Simulation summary

Sr₂NiRu₃Ge₄ (C222) / SOGGA / mean density of states in a window of roughly ±0.4 eV centred on EF 0.506 states/eV per atom
Sr₄Mn₃ReSi₄ (I-42m) / r2SCAN meta-GGA / mean density of states in a window of roughly ±0.4 eV centred on EF 0.490 states/eV per atom / spin polarization ratio near the Fermi energy 1.96 % / Voigt–Reuss–Hill shear modulus 24.94 GPa / isotropic Young's modulus in the Voigt–Reuss–Hill (VRH) scheme 57.17 GPa / largest atomic spin magnetic moment 3.812 μB / νH 0.146
Sr₇Au₃ (P6₃mc) / r²SCAN+SOC / mean density of states in a window of roughly ±0.4 eV centred on EF 0.784 states/eV per atom
Mo₂Re₂S₇Se (Pm), neutral Se self-interstitial, periodic cell with 24 atoms / BEEF-vdW (remark: doubtful: the cells may differ in a second way, such as a distortion that only some of them made, so their differences needn't come from the stated change) / mean density of states in a window of roughly ±0.4 eV centred on EF 0.363 states/eV per atom
Mo3VS5Se3 (Pm), neutral Se vacancy (site 1 of 3), 24-atom cell / DFT-LDA / mean density of states in a window of roughly ±0.4 eV centred on EF 0.388 states/eV per atom
ordered Ag₂Al₀.₂₅Ga₀.₇₅ (Cm) / DFT (PBEsol) / mean density of states in a window of roughly ±0.4 eV centred on EF 0.299 states/eV per atom / Ag₂Al–Ag₂Ga mixing energy (Cmmm endmembers as reference) 2.045 meV atom⁻¹
BaSr₃Rh₄Co₄Sn₈ (I4mm) / r2SCAN meta-GGA / mean density of states in a window of roughly ±0.4 eV centred on EF 0.742 states/eV per atom / BaRhCoSn₂–SrRhCoSn₂ mixing energy (P4/nmm endmembers as reference) 1.759 meV atom⁻¹
YHfGe (P4/nmm) / DFT (PBEsol) / mean density of states in a window of roughly ±0.4 eV centred on EF 0.805 states/eV per atom
Au₆Si (P4/mmm) / DFT (PBEsol) / mean density of states in a window of roughly ±0.4 eV centred on EF 0.317 states/eV per atom
Ti₃Sn (I4/mmm), Mg-on-Ti substitution (site 1 of 2), substituted fraction x = 1/27 / r2SCAN meta-GGA / mean density of states in a window of roughly ±0.4 eV centred on EF 1.030 states/eV per atom
Sc4CoPd2Zn (R-3m), neutral Pd vacancy, 32-atom cell / DFT-LDA / mean density of states in a window of roughly ±0.4 eV centred on EF 0.717 states/eV per atom
CoPdSi (P4/nmm), neutral antisite Si on the Pd sublattice, periodic cell with 24 atoms / DFT (PBEsol) / mean density of states in a window of roughly ±0.4 eV centred on EF 0.664 states/eV per atom